DFT results

Co3NiGa2 (P-3m1) | PET-OMat-S (machine-learned potential) | B_0: 181 GPa
Fe3Ni (P6_3/mmc), at 8 GPa | PBEsol+DMFT | largest persistent d-electron local moment in the paramagnet: 0.881 Bohr magnetons | largest instantaneous d-electron local moment: 1.975 Bohr magnetons | m*/m_band: 2.163
Ag2ZnGeSe2Te2 (C2) | BEEF-vdW | enthalpy of formation: -0.22 eV atom⁻¹
MgZrTe2 (P6_3/mmc) | GW (G₀W₀@r²SCAN) | calculated smallest direct gap: 0.676 eV
HfTiVTa2C5 (Pm), +2.4% biaxial strain in the (001) plane, other dimensions held | r²SCAN | average nearest-neighbor distance ⟨d_NN⟩: 2.193 Å | shortest center-to-vertex distance in the V coordination polyhedron: 2.036 Å | maximum distance from V to its first-shell neighbors: 2.383 Å
AgNi2VS4 (P-42m), +2% biaxial strain in the (001) plane, other dimensions held | HSE06 | maximum spin magnetic moment on a single atom: 0.907 Bohr magnetons
Bi2Sb2Se3Te3 (Pm) | r²SCAN | volume: 31.7 Å3/atom
AuNiS2 (P2/c) | PBEsol | frequency of the lowest Γ-point optical mode (negative values denote imaginary frequencies): 47.52 cm^-1
Ta3B4 (Immm), +1.2% biaxial strain in the (001) plane | PBEsol | mean density of states in a window of roughly ±0.2 eV centred on E_F: 0.273 states/eV per atom | total energy per atom referenced to zero strain: 5.471 meV atom⁻¹ | average of the two in-plane principal stresses (tension taken as positive): 7.576 GPa
Ga5NPAs3 (Cm), at 4 GPa | r²SCAN | volume: 18.7 Å3/atom
Pd6Ga (R-3) | HISS | volume: 15.0 Å3/atom
AlB3N3As (Pm) | OFR2 | mean density of states in a window of roughly ±0.2 eV centred on E_F: 0.139 states/eV per atom